First-principles data

bare Si0.5Ge0.5(100), with buckled dimers (p(2×2)), SiH4 adsorbed, 1.22 nm² cell | transition-state theory on HSE06-D3(BJ)//r²SCAN+rVV10 (remark: not checked against measurements; one random arrangement of the alloy) | Arrhenius activation energy of molecular desorption (250 °C) 0.47 eV | log10 of the rate constant of molecular desorption in s⁻¹ (150 °C) 9.1 | log10 of the rate constant of molecular desorption in s⁻¹ (250 °C) 10.2 | log10 of the rate constant of molecular desorption in s⁻¹ (350 °C) 11.0 | log10 of the rate constant of molecular desorption in s⁻¹ (450 °C) 11.5
OH-terminated amorphous SiO₂ (4.1 OH nm⁻²), reaction O-H* + GaMe3 → O-GaMe2* + CH4 (GaMe3 = trimethylgallium), 1.45 nm² cell, gas at 10 Pa | transition-state theory on optB88-vdW//r²SCAN+rVV10 (remark: r2SCAN+rVV10 missed its lab check on sticking probabilities; one patch of a glass that a learned potential made; the slab has a lower form) | log10 of the net rate per site in s⁻¹, ignoring competing reactions (150 °C) 4.3 | log10 of the net rate per site in s⁻¹, ignoring competing reactions (250 °C) 3.6 | log10 of the net rate per site in s⁻¹, ignoring competing reactions (350 °C) 2.9 | log10 of the net rate per site in s⁻¹, ignoring competing reactions (450 °C) 2.4
formation of the Ru(C₂H₄)(CO)₃⁻ product ion from gas-phase Ru(C₂H₄)(CO)₄⁻ by CO loss | ωB97M-V//ωB97X-D3(BJ) (remark: not checked against measurements) | dissociation energy at 0 K 0.32 eV
hydrogenated a-SiCN containing 39 atom % H (Si₃₆N₂₂C₂₈H₅₄ supercell), reaction Si-H + H2O → Si-OH + H2 of one molecule with one Si-H bond, lowest found in a search over such bonds | r²SCAN+rVV10 (remark: this method missed its lab check on reaction energies; the glass is a bond-switching model) | reaction energy (from the free gas and the empty glass, with the by-product removed to the gas, negative if favourable) -1.28 eV
bare Si(100) slab with p(2×2) dimer buckling, C atom (bonded to 2 H and 2 C) of intact adsorbed EtCOOH, coverage 0.85 per nm² | PBEsol ΔSCF on r²SCAN+rVV10 geometries | core-level C 1s binding energy (from the vacuum level of the adsorbate-free surface, calibrated to one measured line) 289.52 eV
amorphous phase of TiSi₂O₆, one H2 molecule, at one cell's lowest site, centred 3.01 Å from the nearest atom of the undisturbed glass, closest contact H to O 2.72 Å, at rest | r²SCAN+rVV10 (remark: a learned potential made the glass) | Bader charge of the molecule 0.00 e | bond length in the molecule 0.748 Å | largest displacement of an atom of the glass 0.06 Å | strain energy of the glass 0.00 eV
gas-phase ligand exchange Sn(N(CH3)2)4 + AlH3 → SnH(N(CH3)2)3 + AlH2(N(CH3)2) | ωB97X-D3(BJ) | reaction entropy at 298 K and 1 bar 33.0 J/(mol K) | zero-point contribution to the reaction enthalpy 6.3 kJ/mol
Ru(0001), with a quarter layer of O in hcp hollows (2×2), surface Ru atom (bonded to O and 9 Ru, and to In of the adsorbate; 1.2 Å below the adsorbate-free surface's top heavy atom; one of 3 alike) beside intact adsorbed InMe3, coverage 0.99 per nm² | r²SCAN+rVV10 (remark: at best metastable, as a reacted form is lower) | bond length Ru-O 2.01 Å | shortest bond length Ru-Ru 2.56 Å | longest bond length Ru-Ru 2.85 Å | bond length Ru-In (to the adsorbate) 3.03 Å
beta-trisilicon tetranitride, silicon antisite on the nitrogen site (Si_N), charge +1, on the N site with 3 Si at 1.73 Å | DFT-r2SCAN (remark: such values missed their lab check) | initial-state N 1s binding-energy shift from the perfect crystal (one atom 1.9 Å from the defect's centre) 2.64 eV | initial-state N 1s binding-energy shift from the perfect crystal (mean over 3 atoms 2.9 Å from the defect's centre) 0.47 eV | initial-state N 1s binding-energy shift from the perfect crystal (mean over 3 atoms 3.0 Å from the defect's centre) 0.31 eV | initial-state N 1s binding-energy shift from the perfect crystal (mean over 2 atoms 3.3 Å from the defect's centre, the lower in value of 2 sorts there) 0.56 eV | initial-state N 1s binding-energy shift from the perfect crystal (one atom 3.3 Å from the defect's centre, the higher in value of 2 sorts there) 0.93 eV | initial-state N 1s binding-energy shift from the perfect crystal (mean over 2 atoms 4.5 Å from the defect's centre) 0.69 eV
amorphous In-Ga-Zn-O (In:Ga:Zn = 4:2:3), O atom (of a hydroxyl; neighbours Zn at 1.98 Å (which has 4 O), In at 2.17 Å (5 O), In at 2.58 Å (5 O); H at 0.982 Å; 0.98 Å from the defect) at interstitial H (charge +1; as a hydroxyl; nearest metals Zn at 2.5 Å, In at 2.6 Å, In at 2.9 Å, In at 3.1 Å and Ga at 3.2 Å) | LAK ΔSCF on r²SCAN geometries (remark: a learned potential made the glass; without the cell's charged background, about 0.2 eV higher per unit of positive charge) | core-level O 1s binding-energy shift (relative to its element's mean in the defect-free film) 1.99 eV
gas-phase dissociation IrH(chd) → IrH + chd, chd: 1,3-cyclohexadiene | B2GP-PLYP-D3(BJ)//ωB97X-D3(BJ) (remark: not checked against measurements) | bond dissociation energy at 0 K 3.36 eV
rutile-based superlattice of TiO₂ and SiO₂ layered parallel to the (100) plane, 1 and 1 cation planes in turn, stress-free, space group Cmmm, the ideal rutile cell's axes, single domain at 0 K and fixed strain | DFT (LDA) (remark: the same calculation in r2SCAN+rVV10 missed its lab check; undoped rutile TiO2 comes out much too soft) | lowest principal static permittivity 19.0 | middle principal static permittivity 31.2 | highest principal static permittivity 207
Sc segregated at the Σ9 (221)[11̄0] symmetric tilt grain boundary in fcc Cu, substituting on the most open Cu site, one solute atom per 0.77 nm² | DFT-r2SCAN (remark: this method missed its lab check) | segregation energy from a substitutional site in bulk Cu (negative if bound) -0.62 eV
In_6 supported on bare W₂N(001) with the tetragonal β-Mo₂N structure, lowest flat-lying form | DFT-PBEsol (remark: the surface is metastable, as it has a lower form) | shortest In-In distance within the cluster 3.06 Å | shortest distance to a surface N atom 2.41 Å | net Bader charge on the cluster 0.19 e | net Hirshfeld spin moment on the cluster 0.0 μB | adhesion energy against the free cluster frozen in this shape (positive if bound) 12.13 eV
[WO₂(H₃SiO₄)(OH)(H₂O)₂] in aqueous solution, distorted octahedral, singlet, ligand bound by 1 O, protonated at O ×3; ligand, in any protonation state: silicate | ωB97M-V/SMD//B3LYP-D4 with no outer waters | HOMO energy -10.779 eV | LUMO energy (may be a diffuse state) 0.516 eV | continuum solvation energy -221.4 kJ/mol | dipole moment 18.07 D
interstitial H in amorphous InGaZnO4 | HSE06 (relaxed in HSE06) (remark: a learned potential made the glass; not checked against measurements; the RPA puts such levels lower in energy; some of its traps are shallow in r2SCAN, and may ionise in a larger cell) | standard deviation over sites of the transition level (+1/-1) 0.21 eV | standard deviation over sites of the transition level (+1/-1, after any downhill hop at each charge) 0.20 eV